Simulation summary

[ωB97M-V/SMD//B3LYP-D4] second transition state in the aqueous cleavage of the Si-N bond of Si(NH2)3-NH2 (a cluster model of silicon nitride) by H2O2 (keeping its O-O bond), 3 further explicit waters, etchant at 1 mol/L, associative path; at this point: Si-N breaks: Wiberg bond index (WBI) for the Si-N bond to the departing group = 0.11, q_IAO(central Si) = 1.77 e, IAO charge on the leaving N = -0.85 e
[ωB97M-V/SMD//B3LYP-D4] the sixth transition state in the aqueous cleavage of the Si-N bond of Si(NH2)3-N(SiH3)2 (a cluster model of silicon nitride) by acid hydrolysis with H3O⁺, 3 further explicit waters, etchant at 1 mol/L, associative path; at this point: Si-N breaks: Wiberg bond index (WBI) for the Si-N bond to the departing group = 0.16, q_IAO(central Si) = 1.76 e, IAO charge on the leaving N = -1.13 e
[ωB97M-V/SMD//B3LYP-D4] third transition state for Si–N bond breaking in silicon nitride wet etching by aqueous H₃PO₄ (cluster model Si(NH₂)₃-NHSiH₃), 3 further explicit waters, etchant at 1 mol/L, associative path; at this point: 2 H transfers: Wiberg bond index (WBI) for the Si-N bond to the departing group = 0.60, q_IAO(central Si) = 1.75 e, IAO charge on the leaving N = -1.06 e
[ωB97M-V/SMD//B3LYP-D4] second transition state (TS2) on the pathway in which OH⁻ attacks Si(NH₂)₃-N(CH₃)₂ (a cluster representing SiCN) in water and breaks its Si–N bond, 3 further explicit waters, etchant at 1 mol/L, associative path; at this point: H transfer: Wiberg bond index (WBI) for the Si-N bond to the departing group = 0.47, q_IAO(central Si) = 1.69 e, IAO charge on the leaving N = -0.59 e
[ωB97M-V/SMD//B3LYP-D4] first transition state in the aqueous cleavage of the Si-N bond of Si(OH)3-NH2 (a cluster model of silicon nitride) by HF with H3PO4, 3 further explicit waters, etchant at 1 mol/L, its parts already together, associative path; at this point: Si-F forms and H transfer: Wiberg bond index (WBI) for the Si-N bond to the departing group = 0.51, q_IAO(central Si) = 1.91 e, IAO charge on the leaving N = -0.78 e, Wiberg bond index (WBI) for the incipient Si–F bond = 0.16
[ωB97M-V/SMD//B3LYP-D4] second intermediate in the aqueous cleavage of the Si-N bond of Si(NH2)3-NH2 (a cluster model of silicon nitride) by acid hydrolysis with H3O⁺, 3 further explicit waters, etchant at 1 mol/L, associative path; at this point: adduct: Wiberg bond index (WBI) for the Si-N bond to the departing group = 0.43, q_IAO(central Si) = 1.74 e, IAO charge on the leaving N = -0.76 e, Wiberg index of the Si–O bond just formed = 0.72
[ωB97M-V/SMD//B3LYP-D4] sixth transition state in the aqueous cleavage of the Si-N bond of Si(NH2)3-N(SiH3)2 (a cluster model of silicon nitride) by water (helped by H3PO4), 3 further explicit waters, etchant at 1 mol/L, associative path; at this point: Si-N breaks: Wiberg bond index (WBI) for the Si-N bond to the departing group = 0.14, q_IAO(central Si) = 1.78 e, IAO charge on the leaving N = -1.16 e
[ωB97M-V/SMD//B3LYP-D4] fifth intermediate in the aqueous cleavage of the Si-N bond of Si(NHSiH3)2(NH2)-NH2 (a cluster model of silicon nitride) by water (helped by H2PO4⁻), 3 further explicit waters, etchant at 1 mol/L, associative path; at this point: adduct: Wiberg bond index (WBI) for the Si-N bond to the departing group = 0.42, q_IAO(central Si) = 1.73 e, IAO charge on the leaving N = -0.75 e, Wiberg index of the Si–O bond just formed = 0.74
[ωB97M-V/SMD//B3LYP-D4] second reaction intermediate for cleavage of the Si–N bond in Si(NH₂)₂F-NHSiH₃ (silicon nitride cluster model) by HF₂⁻ in aqueous solution, no further explicit waters, etchant at 1 mol/L, associative path; at this point: adduct: Wiberg bond index (WBI) for the Si-N bond to the departing group = 0.51, q_IAO(central Si) = 1.84 e, IAO charge on the leaving N = -1.00 e
[ωB97M-V/SMD//B3LYP-D4] the first transition state in the aqueous cleavage of the Si-N bond of Si(NHSiH3)2F-NHSiH3 (a cluster model of silicon nitride) by HF, 3 further explicit waters, etchant at 1 mol/L, associative path; at this point: Si-F forms and 2 H transfers: Wiberg bond index (WBI) for the Si-N bond to the departing group = 0.78, q_IAO(central Si) = 1.84 e, IAO charge on the leaving N = -1.20 e, Wiberg bond index (WBI) for the incipient Si–F bond = 0.10
[ωB97M-V/SMD//B3LYP-D4] second intermediate in the aqueous cleavage of the Si-N bond of Si(NH2)3-NH2 (a cluster model of silicon nitride) by water (helped by ethylenediamine), 3 further explicit waters, etchant at 1 mol/L, associative path; at this point: adduct: Wiberg bond index (WBI) for the Si-N bond to the departing group = 0.33, q_IAO(central Si) = 1.71 e, IAO charge on the leaving N = -0.77 e, Wiberg index of the Si–O bond just formed = 0.69
[ωB97M-V/SMD//B3LYP-D4] sixth transition state in the aqueous cleavage of the Si-N bond of Si(NH2)3-NHSiH3 (a cluster model of silicon nitride) by H3PO4 with H3O⁺, 3 further explicit waters, etchant at 1 mol/L, its parts already together, associative path; at this point: Si-N breaks: Wiberg bond index (WBI) for the Si-N bond to the departing group = 0.07, q_IAO(central Si) = 1.82 e, IAO charge on the leaving N = -1.02 e
[ωB97M-V/SMD//B3LYP-D4] second intermediate in the aqueous cleavage of the Si-N bond of Si(NH2)F2-N(SiH3)2 (a cluster model of silicon nitride) by HF with H3O⁺, 3 further explicit waters, etchant at 1 mol/L, its parts already together, associative path; at this point: adduct: Wiberg bond index (WBI) for the Si-N bond to the departing group = 0.65, q_IAO(central Si) = 1.89 e, IAO charge on the leaving N = -1.33 e, Wiberg index of the Si–O bond just formed = 0.37
[ωB97M-V/SMD//B3LYP-D4] second transition structure in the reaction where H₃PO₄ cleaves the Si–N bond of Si(NH₂)F₂–NH₂ (a molecular model of silicon nitride) in water, 3 further explicit waters, etchant at 1 mol/L, associative path; at this point: H transfer: Wiberg bond index (WBI) for the Si-N bond to the departing group = 0.90, q_IAO(central Si) = 1.92 e, IAO charge on the leaving N = -1.04 e
[ωB97M-V/SMD//B3LYP-D4] third transition state in the aqueous cleavage of the Si-N bond of Si(OSiH3)(NH2)2-NHSiH3 (a cluster model of silicon oxynitride) by HF2⁻, 3 further explicit waters, etchant at 1 mol/L, associative path; at this point: H transfer: Wiberg bond index (WBI) for the Si-N bond to the departing group = 0.42, q_IAO(central Si) = 1.82 e, IAO charge on the leaving N = -0.96 e
[ωB97M-V/SMD//B3LYP-D4] transition state 2 of the Si(NHSiH₃)₂(NH₂)-NH₂ + HF₂⁻ reaction in water (Si-N cleavage, silicon nitride cluster model), 3 further explicit waters, etchant at 1 mol/L, associative path; at this point: Si-N breaks: Wiberg bond index (WBI) for the Si-N bond to the departing group = 0.12, q_IAO(central Si) = 1.81 e, IAO charge on the leaving N = -0.84 e
[ωB97M-V/SMD//B3LYP-D4] third transition state in the aqueous cleavage of the Si-N bond of Si(NH2)2F-NHSiH3 (a cluster model of silicon nitride) by water (helped by NH4⁺), 3 further explicit waters, etchant at 1 mol/L, associative path; at this point: 2 H transfers: Wiberg bond index (WBI) for the Si-N bond to the departing group = 0.78, q_IAO(central Si) = 1.81 e, IAO charge on the leaving N = -1.18 e
[ωB97M-V/SMD//B3LYP-D4] transition state of the first step of aqueous silicon–nitrogen bond cleavage by H₃PO₄ in the silicon nitride model compound Si(NHSiH₃)₂F–NHSiH₃, 3 further explicit waters, etchant at 1 mol/L, associative path; at this point: Si-O forms: Wiberg bond index (WBI) for the Si-N bond to the departing group = 0.75, q_IAO(central Si) = 1.84 e, IAO charge on the leaving N = -1.17 e, Wiberg bond index (WBI) for the incipient Si–O bond = 0.06
[ωB97M-V/SMD//B3LYP-D4] third intermediate in the aqueous cleavage of the Si-N bond of Si(NH2)F2-NH2 (a cluster model of silicon nitride) by HF, 3 further explicit waters, etchant at 1 mol/L, associative path; at this point: adduct: Wiberg bond index (WBI) for the Si-N bond to the departing group = 0.47, q_IAO(central Si) = 1.96 e, IAO charge on the leaving N = -0.77 e, Wiberg index of the Si–O bond just formed = 0.82
[ωB97M-V/SMD//B3LYP-D4] third transition state in the aqueous cleavage of the Si-N bond of Si(NHSiH3)(NH2)2-NH2 (a cluster model of silicon nitride) by water, 3 further explicit waters, in pure water, associative path; at this point: H transfer: Wiberg bond index (WBI) for the Si-N bond to the departing group = 0.38, q_IAO(central Si) = 1.73 e, IAO charge on the leaving N = -0.76 e
[ωB97M-V/SMD//B3LYP-D4] the first transition state in the aqueous cleavage of the Si-N bond of Si(NH2)3-NHSiF3 (a cluster model of silicon nitride) by F⁻, 3 further explicit waters, etchant at 1 mol/L, associative path; at this point: Si-F forms: Wiberg bond index (WBI) for the Si-N bond to the departing group = 0.64, q_IAO(central Si) = 1.73 e, IAO charge on the leaving N = -1.22 e, Wiberg bond index (WBI) for the incipient Si–F bond = 0.17
[ωB97M-V/SMD//B3LYP-D4] first intermediate in the aqueous cleavage of the Si-N bond of Si(NHSiH3)2(OH)-NHSiH3 (a cluster model of silicon nitride) by water (helped by ethylenediamine), 3 further explicit waters, etchant at 1 mol/L, associative path; at this point: adduct: Wiberg bond index (WBI) for the Si-N bond to the departing group = 0.74, q_IAO(central Si) = 1.73 e, IAO charge on the leaving N = -1.17 e
[ωB97M-V/SMD//B3LYP-D4] second transition state in the aqueous cleavage of the Si-N bond of Si(NH2)2F-NHSiH3 (a cluster model of silicon nitride) by water, no further explicit waters, etchant at 1 mol/L, associative path; at this point: H transfer: Wiberg bond index (WBI) for the Si-N bond to the departing group = 0.43, q_IAO(central Si) = 1.81 e, IAO charge on the leaving N = -1.08 e
[ωB97M-V/SMD//B3LYP-D4] fifth transition state in the aqueous cleavage of the Si-N bond of Si(NH2)2F-N(SiH3)2 (a cluster model of silicon nitride) by acid hydrolysis with H3O⁺, 3 further explicit waters, etchant at 1 mol/L, associative path; at this point: 3 H transfers: Wiberg bond index (WBI) for the Si-N bond to the departing group = 0.56, q_IAO(central Si) = 1.79 e, IAO charge on the leaving N = -1.28 e